Simulation summary

Within HSE06, MoW<sub>4</sub>Nb in Amm2 is found to have an electronic density of states near the Fermi level (within about 0.4 eV) of 0.330 states/eV per atom.